Simulation summary

BiInO₃ (bismuth indate) in P-1 by r²SCAN -> modulus of elasticity in shear 40 GPa, Young's modulus E 103 GPa
indium chromium oxide InCrO₂ in R-3m by r2SCAN+U -> formation energy from the elements -1.87 eV atom⁻¹
barium copper oxide BaCu₄O₅ in Pmma by r²SCAN -> net magnetization 0.00 Bohr magnetons per atom
calcium niobium oxide CaNb₃O₈ in Cm, (110) face by r²SCAN -> E_surf 0.71 J/m2
hafnium tantalum carbide HfTa₂C₂ in R-3m, (01-18) face by r²SCAN -> WF 3.56 eV
Zr₂MoAl intermetallic in Fm-3m by r²SCAN -> formation energy from the elements -0.26 eV atom⁻¹
AgGaS₂ (silver gallium sulfide) in I4/mcm, (321) face by r²SCAN -> E_surf 0.17 J/m2
strontium calcium lead oxide Sr₂CaPbO in P4/mmm by r2SCAN+rVV10 -> net magnetization 0.00 Bohr magnetons per atom
lanthanum yttrium gallium oxide La₂YGaO₆ in P2₁/c by r²SCAN -> V/N 13.6 Å3/atom
praseodymium manganese silicide PrMn₂Si₂ in I4/mmm, (105) face by r²SCAN -> E_surf 1.44 J/m2
LaCuO2 in P4/mmm by r²SCAN -> theoretical density 7.26 g/cm³, formation energy with respect to competing phases 235 meV per atom, cohesive energy (E_coh) 5.66 eV atom⁻¹, DOS at EF 0.23 per eV per atom
Cu₅O₄F in P2₁ by r²SCAN -> net magnetization 0.00 Bohr magnetons per atom
vanadium dioxide(M1), u: 2.9, bands: r2scan, kelvin: 600 by r2SCAN+DMFT on the frontier bands at 600 K with U = 2.9 eV -> instantaneous local magnetic moment along one axis from DMFT on the frontier bands 1 Bohr magnetons
FePO4 in I-4, element: Li by r2SCAN+U -> average binding energy of interstitial Li 3.22 eV, average Li insertion potential vs. Li metal 3.22 V, ΔV/V0 on Li insertion -14.3 %, number of Li atoms inserted per formula unit 1, ΔE vs. competing phases (Li-filled host) 44 meV per atom
Hg3IrO6 in C2/c by HSE -> calculated Eg 0.36 eV
LiFe2Pt9 in P4/mmm by r²SCAN -> theoretical density 17.85 g/cm³, formation energy with respect to competing phases 9 meV per atom, cohesive energy (E_coh) 5.52 eV atom⁻¹, DOS at EF 0.65 per eV per atom